Simulation summary

An ordered monolayer of the sulfonic acid C12H26O3S (R-SO3H → RSO3* + H*, R = dodecyl, H* on a surface anion) on bare monoclinic HfO2(001) (3.79 molecules per nm², 1 per cell) was studied in rev-vdW-DF2 (remark: this kind of calculation missed its lab check), where its monolayer thickness (top atom of the uncoated surface to top atom of the molecules, excluding H) equals 12.2 Å.
A surface Cu atom (bonded to 9 Cu, and to S of the adsorbate; 0.1 Å above the adsorbate-free surface's top heavy atom) beside intact adsorbed thiophene on clean Cu(111) (coverage 1.14 per nm²) was studied in PBEsol ΔSCF on r²SCAN+rVV10 geometries (remark: its lab check passed, but had no case like this), where its binding energy E_b of the copper 2p3/2 level with respect to the Fermi energy after calibration to one experimental line equals 932.84 eV and its binding energy offset of the copper 2p3/2 photoemission peak from the substrate's own peak equals 0.03 eV.
Within r²SCAN+rVV10//rev-vdW-DF2, MoBr4 (space group C2/m) (remark: not checked against measurements; open d shells are described poorly without a U) is found to have a ΔH_f (from solid Mo and Br₂ gas) of -0.88 eV/atom.
Within r²SCAN+rVV10, an unsupported (112) nanosheet comprising 8 cationic layers of t-ZrO2 (P42/nmc) (indexed on a 3.6 × 3.6 × 5.2 Å cell, at +1.5% biaxial strain, bare) (remark: not checked against measurements; it may have no barrier to the lower form; only metastable) is found to have a mean effective coordination number CN_eff for cation plane 1 from the top surface and its counterpart from the bottom surface of 4.7, a mean effective coordination number CN_eff for cation plane 2 from the top surface and its counterpart from the bottom surface of 5.8, a mean effective coordination number CN_eff for cation plane 3 from the top surface and its counterpart from the bottom surface of 6.7 and a mean effective coordination number CN_eff for cation plane 4 from the top surface and its counterpart from the bottom surface of 6.4.
Within ωB97M-V//ωB97X-D3(BJ), the reaction YF2⁺(g) → YF⁺(g) + F(g) (remark: not checked against measurements) is found to have a ΔE_diss(0 K) of 6.45 eV.
Within DD-PBE0 on HSE06 geometries, Zr on Al's site in α-Al2O3 (space group R-3c) (charge 0, spin 1/2, about C1 symmetry, nucleus: Al with 6 O at 1.80 to 2.00 Å, 3.25 Å from the atom with the most spin) is found to have a ²⁷Al quadrupolar coupling constant of -4.54 MHz and an atomic spin population (Voronoi partitioning) of 0.006 electrons.
the reaction WO2(OH)2⁺(g) → WO2(OH)⁺(g) + OH(g) was studied in ωB97M-V//ωB97X-D3(BJ) (remark: not checked against measurements), where its ΔE_diss(0 K) equals 3.62 eV.
Within ωB97X-D3(BJ), gaseous BHF2 (name: difluoroborane) is found to have an energy of zero-point vibrations of 0.488 eV.
gaseous AlHEt (name: ethylhydridoaluminium) was studied in ωB97M-V//ωB97X-D3(BJ) (remark: not checked against measurements), where its vertical ionization energy equals 7.15 eV, its electron affinity (vertical) equals 0.69 eV, its adiabatic electron affinity equals 1.04 eV and its vertical detachment energy of the anion equals 1.27 eV.
A La substitutional on Mo in molybdenite (MoS2) (space group P63/mmc) was studied in r²SCAN+rVV10 (remark: this charge state isn't settled), where its shortest La–S bond length, q = -1 equals 2.68 Å and its off-centre displacement of the La atom at charge -1 equals 0.02 Å.
Ge–Si bond cleavage in Ge(SiH3)(OH)2-SiH3 (a cluster model of SiGe) by NH2O⁻ in aqueous solution (3 further explicit waters, etchant at 1 mol/L, associative path) was studied in ωB97M-V/SMD//B3LYP-D4 (remark: this method missed its lab check), where its Gibbs free energy of the product complex relative to the separated reactants at 25 °C equals -24.5 kJ mol⁻¹.
V_O near the a-SiO2/a-InGaZnO4 interface (1.6 Å into the amorphous SiO2 from interface 1) was studied in r²SCAN (remark: one site in one model; shallow levels aren't counted), where its Fermi-level-independent charge state in the band gap of amorphous InGaZnO4 equals 2 e.
Within r²SCAN+rVV10, the ligand transfer F* + HCOOH → HCOO* + HF, which hands HCOO to a top Zn atom (originally bonded to 4 F and 1 O) on fluorine-passivated wurtzite ZnO(10-10) with 11.9 fluorine atoms per nm² (1.34 nm² cell) (remark: the surface is metastable, as it has a lower form) is found to have a ZPVE correction to the activation barrier from the adsorbed state of -0.09 eV, a zero-point energy correction to the transition-state energy, relative to the separated reactants of -0.03 eV, a zero-point correction to the adsorption energy before reaction of 0.06 eV and a ΔE_ZPE for the reaction, from isolated reactants to isolated products of -0.06 eV.
The reaction O-[C4H12NSi]* + AlMe3 → O-AlMe2* + [C4H12NSi]Me (AlMe3 = trimethylaluminium) at a full inhibitor layer of bis(dimethylamino)dimethylsilane (bound by SiMe2(NMe2)2 + H* → SiC4H12N* + C2H7N; 2.1 per nm²) on amorphous SiO2 with 4.1 OH per nm² (1.45 nm² cell) was studied in r²SCAN+rVV10 (remark: one patch of a glass that a learned potential made; the slab has a lower form), where its Bader charge of the reacting O atom at the transition state equals -1.67 e, its Bader charge of the reacting Si atom at the transition state equals 3.03 e, its Bader charge of the reacting Al atom at the transition state equals 2.41 e and its Bader charge of the reacting C atom at the transition state equals -0.78 e.
the gas-phase dissociative ionization e⁻ + SiH3(NHtBu) → SiH3⁺ + NHtBu + 2 e⁻ was studied in ωB97M-V//ωB97X-D3(BJ) (remark: not checked against measurements), where its thermochemical threshold at 0 K equals 12.13 eV.
PhNH2 on bare Mo(110) (coverage 0.89 per nm², intact) was studied in r²SCAN+rVV10, where its q_ads (Bader, net) equals -0.97 e and its ΔΦ equals -1.18 eV.